{"formula": "FrNbN2", "sg": "No. 227", "xc": "DFT (r2SCAN)", "cell volume per atom [A^3/atom]": 22}
{"formula": "LuIrSi3", "sg": "I4mm", "xc": "DFT-PBEsol", "minimum optical phonon frequency ω_min at the Γ point (imaginary modes negative) [cm^-1]": 81.33}
{"formula": "CrB-type niobium monoboride", "case": "+1.5% shear strain between [001] and [010]", "xc": "DFT (r2SCAN)", "minimum optical phonon frequency ω_min at the Γ point (imaginary modes negative) [cm^-1]": 221.3}
{"formula": "Ti2PtS3Se3", "sg": "No. 156", "xc": "HSE06+D3(BJ)", "calculated band gap Eg [eV]": 0.2}
{"formula": "ordered Hf0.5Zr0.5S2", "sg": "No. 10", "case": "-2.4% biaxial strain in the (001) plane, other dimensions held", "xc": "r2SCANh", "calculated Eg^dir [eV]": 1.722}
{"formula": "CsSbCl6", "sg": "R-3", "case": "+1.2% biaxial strain in the (0001) plane", "xc": "mBEEF", "cell volume per atom [A^3/atom]": 33}
{"formula": "VRuGe", "sg": "P-6m2", "xc": "DFT-PBEsol", "cell volume per atom [A^3/atom]": 14}
{"formula": "CaYIrRh3", "sg": "No. 160", "xc": "DFT (LDA)", "remark": "doubtful: it includes the strain energy of another functional's geometry", "mixing energy relative to CaYIr4 and CaYRh4 in the F-43m structure [meV atom⁻¹]": -5.742}
{"formula": "infinite-layer LaNiO2", "case": "-2.4% biaxial strain in the (001) plane, other dimensions held", "xc": "LDA+U", "net magnetization [μB per atom]": 0.2}
{"formula": "titanium disulphide", "sg": "No. 12", "xc": "evGW0@r2SCAN", "calculated Eg^dir [eV]": 1.135}
{"formula": "La2Ni2ON3", "sg": "Fmmm", "xc": "r2SCAN+rVV10", "ΔHf [eV atom⁻¹]": -1.2}
{"formula": "Ti3Pb", "sg": "No. 63", "xc": "DFT-PBEsol", "unit cell dimension a [angstrom]": 5.768, "unit-cell edge length b [angstrom]": 10.49, "lattice parameter c [angstrom]": 4.738, "crystallographic density Dx [g cm⁻³]": 8.131, "average nearest-neighbor distance ⟨dNN⟩ [angstrom]": 2.808}